Computed values

Crystal & Space group & Theory & Remark & Mixing enthalpy with respect to R3m Bi$_2$Te$_3$ and R3m Bi$_2$Se$_3$ [meV atom⁻¹] \\
\hline
Bi4TeSe5 & Cm & r2SCAN+rVV10 & doubtful: it includes the strain energy of another functional's geometry & -0.018 \\